Computed values

Formula; Space group; Case; Functional; Result
Cu₃GeS₄; Pmn2₁, #31; -; DFT-LDA; near-Fermi-level density of states (DOS, window half-width ≈ 0.4 eV) 0.498 states/eV per atom
SnGePb4; Cm; -3% uniaxial strain along [010]; WC; near-Fermi-level density of states (DOS, window half-width ≈ 0.2 eV) 0.223 states/eV per atom
tetragonal VLaO₄; -; +2.25% biaxial strain in the (001) plane, other dimensions held; DFT (PBEsol); "ΔE vs. the undeformed cell 9.304 meV/atom; ⟨σ_∥⟩ (tension positive) 4.436 GPa"
AlGa₂N₂P; P6₃mc, #186; -3% uniaxial strain along [1-100]; r2SCAN+rVV10; "near-Fermi-level density of states (DOS, window half-width ≈ 0.4 eV) 0.054 states/eV per atom; ΔE vs. the undeformed cell 7.539 meV/atom; axial stress under uniaxial loading (tensile positive) -5.738 GPa"
Ni₃Nb; Pmmn, #59; +2.25% shear strain between [010] and [100]; HSE06 hybrid DFT; "near-Fermi-level density of states (DOS, window half-width ≈ 0.2 eV) 0.400 states/eV per atom; ΔE vs. the undeformed cell 0.710 meV/atom; shear stress σ_s 0.889 GPa"
ZrOI₂; R3m, #160; -; rev-vdW-DF2; cell volume per atom 24.1 Å^3/atom
RuLaSbO₆; P312, #149; -; DFT (PBEsol); "elastic stiffness c44 58.21 GPa; largest local magnetic moment (spin contribution) 1.441 μ_B; Hill-averaged Poisson ratio 0.340; polycrystalline P-wave velocity 5.898 km s⁻¹; polycrystalline transverse sound velocity 2.901 km s⁻¹; θ_D^el 405.1 K"
Bi₂Ba₅OSe; P4/mmm, #123; -; TASK; electron band mass 0.30 m₀